AgInSn (space group Ima2)
functional: r²SCAN
volume per atom: 22.9 Å³/atom